cubic Cs2NaAlF6 (Fm-3m): theory against experiment

### Lattice constant a
| source | value | notes |
|---|---|---|
| HSE06 | 8.67 Å | calculated |
| experiment | 8.628 Å | cubic elpasolite, high-pressure form |